{"compound": "intermetallic TiRhGa₅", "space_group": "P4/mmm", "method": "DFT-r2SCAN", "elastic constant (C11) [GPa]": 194, "elastic constant (C12) [GPa]": 56.4, "elastic constant (C13) [GPa]": 96.2, "elastic constant (C33) [GPa]": 195, "elastic constant (C44) [GPa]": 47.6, "elastic constant (C66) [GPa]": 27.3}
{"compound": "intermetallic Sr₂Ag₄Zn₃Sn", "space_group": "P4̄m2", "method": "DFT-r2SCAN", "elastic constant (C11) [GPa]": 82.8, "elastic constant (C12) [GPa]": 33.9, "elastic constant (C13) [GPa]": 55.9, "elastic constant (C33) [GPa]": 78.0, "elastic constant (C44) [GPa]": 19.9, "elastic constant (C66) [GPa]": 14.7}